Calculated properties

formula & symmetry & system & theory & remark & result \\
\hline
reaction Ru(C6H6)(chd)* → Ru(chd)* + C6H6* on Ru(0001) precovered with 1.3 chd per nm² & - & 1.59 nm² cell, chd: 1,3-cyclohexadiene & harmonic transition-state theory on rev-vdW-DF2 & this method missed its lab check on clean surfaces' barriers; the search may have missed a lower arrangement of the layer; the path may rise further; any barrier to entering the layer is left out; only an estimate, as no saddle converged; may be too fast, as any rise to the separated fragments isn't counted & log10 of the reaction probability per collision from the gas (300 °C, if the layer doesn't block it) -1.7 \\
amorphous silicon oxycarbide with 9% C and no H (modelled as Si42C10O64) & - & reaction Si-C + NH3 → Si-NH2 + H-C of one molecule with one Si-C bond, at one 1.94 Å bond picked for a low transition state, with the attacked Si bonded to 3 O and 1 C, and the leaving C to 4 Si at angles of 106°, 110° and 114° to the bond & r²SCAN+rVV10 & this method missed its lab check on reaction energies; the glass is a bond-switching model & free energy of reaction (each gas at 1 bar, 25 °C) -0.18 eV; free energy of reaction (each gas at 1 bar, 400 °C) 0.44 eV; free energy of reaction (each gas at 1 bar, 900 °C) 1.23 eV \\
ZrO$_2$:Ce (Pca2₁, Ce on 6.25% of cation sites) & - & (111) epitaxial film, biaxial strain of +3%, alloy modelled by one Zr$_{30}$Ce$_2$O$_{64}$ SQS, spatially uniform switching where the spacer layers turn polar and the polar layers turn into spacers & HSE06 on r²SCAN+rVV10 geometries & not checked against measurements & switching barrier 6.1 meV per formula unit \\
the reaction TaCp(CO)4(g) + 2 SiHCl3(g) + 9/2 H2(g) → TaSi2(s) + 5/2 C2H4(g) + 4 CO(g) + 6 HCl(g) & - & - & ωB97M-V with measured sublimation enthalpies and rev-vdW-DF2's formation energy of the solid & this method missed its lab check & reaction enthalpy at 298 K 5.14 eV \\
α-quartz SiO2(0001) with 9.7 geminal silanols per nm² & - & etch step (*O)2Si(OH)2 + HF(g) → (*O)2SiF(OH) + H2O(g) (HF replacing OH, with a neighbouring group of the surface as the proton's relay), 1.44 nm² cell & transition-state theory on RPBE//r²SCAN+rVV10 & r2SCAN+rVV10 missed its lab check on barriers; a lower path may exist & log10 of the rate of crossing the barrier in s⁻¹ (from the gas at 1 Torr, per free site, 25 °C) -17.4; log10 of the rate of crossing the barrier in s⁻¹ (from the gas at 1 Torr, per free site, 250 °C) -9.1; log10 of the rate of crossing the barrier in s⁻¹ (from the gas at 1 Torr, per free site, 600 °C) -4.7; log10 of the rate constant of crossing the barrier in s⁻¹ (from the adsorbed state, 25 °C) -11.4; log10 of the rate constant of crossing the barrier in s⁻¹ (from the adsorbed state, 250 °C) -1.4 \\
carbon-doped InAs (F-43m) with a dopant concentration of 5.6×10²⁰ atoms/cm³ (3.12% of the arsenic replaced) & - & periodically arranged neutral impurities, cell dimensions from r2SCAN+rVV10 for the undoped crystal, no spin-orbit interaction & TASK on r²SCAN geometries & the same calculation in HSE06 missed its lab check & rise of the absorption edge (undoped host with as many holes in rigid bands) 0.365 eV; optical effective mass (undoped host with as many holes in rigid bands) 0.460 m_e; unscreened plasma energy (undoped host with as many holes in rigid bands) 1.29 eV \\
aqueous reaction between the HF$_2$⁻ anion and Si(OH)F$_2$-CH$_2$SiH$_3$ (a cluster analogue of SiC or SiCO) that breaks the Si–C linkage & - & 3 additional explicit H₂O, etchant at 1 mol L⁻¹, associative reaction path & DLPNO-CCSD(T)/CBS//B3LYP-D4 plus ωB97M-V/SMD solvation & this method missed its lab check & Gibbs energy of the third intermediate relative to the separated reactants (adduct, 25 °C) 10.3 kJ/mol; Gibbs energy of the fourth transition state relative to the separated reactants (Si-C breaks and H transfer, 25 °C) 113.4 kJ/mol; Gibbs energy of the product complex relative to the separated reactants (25 °C) -103.4 kJ/mol \\
GeSi3 & P-4m2 & Sb on Ge's site, an ordered alloy, with the pure elements as reservoirs & rev-vdW-DF2 with HSE06 band edges & not checked against measurements & formation energy with Fermi level in mid gap 0.80 eV; most stable charge with Fermi level in mid gap 1 e \\
the gas-phase dissociative ionization e⁻ + Ti(CH2SiMe3)Cl3 → Ti(CH2SiMe3)Cl2 + Cl⁺ + 2 e⁻ & - & - & PBE0-D3(BJ)//ωB97X-D3(BJ) & not checked against measurements & thermochemical threshold energy at 0 K 17.16 eV \\
elemental silver & Fm$\bar{3}$m, cubic & As substituting for Ag at the unstable stacking fault for 1/6[11$\bar{2}$] slip on (111) & r2SCAN & - & Bader charge of As (on the site nearest the fault plane) -0.33 e; distance from As to its nearest atom (on the site nearest the fault plane) 2.835 Å; Bader charge of As (far from the fault) -0.32 e; distance from As to its nearest atom (far from the fault) 2.914 Å; relaxation volume (far from the fault) 1.9 Å³ \\
2H-tungsten(IV) selenide & P6$_3$/mmc, hexagonal & Ag$_{W}$ center & DD-RSH-CAM & - & distance from the Ag atom to its nearest neighbour, Se (charge +1) 2.61 Å; displacement of the Ag atom from the lattice site (charge +1) 0.29 Å; distance from the Ag atom to its nearest neighbour, Se (charge 0) 2.56 Å; displacement of the Ag atom from the lattice site (charge 0) 0.44 Å; distance from the Ag atom to its nearest neighbour, Se (charge -1) 2.60 Å; displacement of the Ag atom from the lattice site (charge -1) 0.39 Å \\
gaseous Ta(OMe) & - & name: methoxotantalum & ωB97M-V//ωB97X-D3(BJ) & the singlet is spin-contaminated, so the true gap is probably about twice this & electronic energy of the singlet relative to the triplet 0.37 eV \\